Calculated properties

| Formula | Space group | Case | Theory | Remark | Result |
|---|---|---|---|---|---|
| cyclo[CH(O)CH<sub>2</sub>CH<sub>2</sub>CHCHCH<sub>2</sub>CH<sub>2</sub>CH]* + O* → cyclo[CCH<sub>2</sub>CH<sub>2</sub>CH(O)CHCH<sub>2</sub>CH<sub>2</sub>CH]* + OH* on Rh(111) | - | - | rev-vdW-DF2 | this method missed its lab check | E<sub>a</sub> relative to separately adsorbed reactants 1.07 eV |
| cubic nickel | Fm-3m | Fe substitutional | RPBE | - | local magnetic moment on the solute atom 2.8 μ_B; defect-induced change in total magnetic moment 2.1 μ_B |
| β′-AgZn | Pm-3m | r2SCAN-relaxed structure | r2SCAN meta-GGA | - | ρ₀λ product (constant mean free path approximation) 8.15 ×10⁻¹⁶ Ω m² |
| SiCl4 adsorbed on bare Ta(110) | - | coverage 0.81 per nm², intact | r2SCAN+rVV10 | at best metastable, as a reacted form is lower in r2SCAN+rVV10 | shortest bond from adsorbate Cl to surface Ta 2.90 Å; largest Δr(Si–Cl) upon adsorption 0.022 Å |
| reaction CHCHC(O)CHCCHC* + O* → CCHC(O)CHCCHC* + OH* on the Ru(0001) surface | - | - | r2SCAN+rVV10//rev-vdW-DF2 | the same calculation in rev-vdW-DF2 missed its lab check | E<sub>a</sub> relative to separately adsorbed reactants 1.56 eV |
| amorphous TiO<sub>2</sub> film surface with an areal OH density of 4.1/nm² | - | reaction O-H* + Ru(C6H6)(chd) → O-Ru(chd)(C6H6·H)* (Ru(C6H6)(chd) = (benzene)(1,3-cyclohexadiene)ruthenium), surface cell area 1.46 nm², p = 10 Pa | transition-state theory on r2SCAN+rVV10 | this method missed its lab check on sticking probabilities; a lower path may exist; one patch of a glass that a learned potential made; the product can fall back, so it assumes a further step that takes 1 s; with estimated vibrations | base-10 logarithm of the per-site net rate in s⁻¹ at 150 °C, assuming no competing reactions -6.0; base-10 logarithm of the per-site net rate in s⁻¹ at 250 °C, assuming no competing reactions -7.6; base-10 logarithm of the per-site net rate in s⁻¹ at 350 °C, assuming no competing reactions -8.9; base-10 logarithm of the per-site net rate in s⁻¹ at 450 °C, assuming no competing reactions -9.8 |
| borophosphosilicate glass (Si<sub>28</sub>B<sub>6</sub>P<sub>4</sub>O<sub>75</sub>, B:P:Si = 3:2:14) | - | one N2 molecule, at one cell's bottleneck, in a ring of 5 Si, 1 B, 1 P and 7 O atoms, centred 2.26 Å from the nearest atom of the undisturbed glass, closest contact N to B 2.54 Å, at the transition state | r2SCAN+rVV10 | the glass is a bond-switching model | net charge of the molecule from Bader analysis -0.01 e; internuclear distance of the molecule's bond 1.112 Å; displacement of the most displaced atom of the amorphous host 0.49 Å; E<sub>strain</sub> (glass) 0.34 eV |
| single Cu atom on suspended 1H-MoS<sub>2</sub> monolayer with a 21.8° 5-7 tilt grain boundary having S-S bonds | - | - | r2SCAN+rVV10 | this method missed its lab check | adsorption energy at the most stable site, relative to the isolated atom (positive = bound) 3.62 eV; saddle-point energy for passing through, measured from the free-atom limit -3.31 eV; most favorable site energy measured from bulk copper 0.52 eV; formation energy of the pass-through transition state, referenced to bulk Cu 0.82 eV; energy of the lowest-energy site referenced to the adatom on the pristine sheet -1.84 eV; energy difference between the penetration transition state and an adatom on the pristine sheet, positive if the transition state is higher -1.53 eV |